First-principles data

When the vanadium(V) oxide(100) surface (#62) (O-terminated, with VO2 beneath) is calculated with r2SCAN+rVV10, the outer atoms move out from slab middle (O) is -0.12 Å.
We ran r2SCAN on the Ca2PdO4(010) surface (#55) (Ca-terminated, with O beneath, from the bulk band edges) and found that its electron affinity is 3.41 eV.
We ran r2SCAN on a random mixed crystal of Nb3In0.25Bi0.75 (#223) and found that its volume is 19.1 Å³/atom.
We ran r2SCAN on La_{Zr}-La_{Zr} in monoclinic zirconium dioxide (remark: the host may rearrange around La_Zr–La_Zr(0)) and found that its metastable transition level above valence band (+1/0) is -0.42 eV and its metastable transition level above valence band (0/-1) is 0.62 eV.
We ran r2SCAN on the diiron silicide(0001) surface (#164) (terminated by a half layer of Fe, with Si beneath) and found that its outer atoms move out from slab middle (Fe) is -0.13 Å.
We ran HSE06 on the (100) surface of Zn2Sn2AsP3 (C2) (ending in half a plane of AsP over ZnSn, from the bulk band edges) and found that its ionization energy is 5.47 eV.
When the (10-1) surface of UO2(SeO3) (P21/m) (ending in 2 O over O2Se, from the bulk band edges) is calculated with r2SCAN+rVV10, the ionization energy is 8.27 eV.
We ran r2SCAN with HSE06 band edges on the point defect Cl_{O} in titania(B) (#12) (4i position, fractional coordinates 0.13, 0, 0.5) (remark: further charges may be stable) and found that its unpaired electrons (charge +1) is 0.00 and its unpaired electrons (charge 0) is 1.
We ran r2SCAN on the point defect V_{Al}⁰ in Sc2RuAl3 (#194) (Al-rich regime) and found that its formation energy is 2.67 eV.
When the point defect Li_{Zn} in Sr2ZnSbP (#11) is calculated with HSE06, the transition level above valence band (0/-1) is 0.01 eV and the transition level below conduction band (0/-1) is 0.98 eV.
We ran r2SCAN+rVV10 on the C6H6Cl2FeN2S2(201) surface (#15) (H-terminated, with H, C, C (out of CCl), Cl (out of CCl), H, S, N and FeC2 beneath) and found that its surface energy is 0.17 J/m2.
When the point defect Li_{Zn} in ZnIn2SnP4 (#121) is calculated with HSE06, the transition level above valence band (0/-1) is 0.03 eV and the transition level below conduction band (0/-1) is 1.42 eV.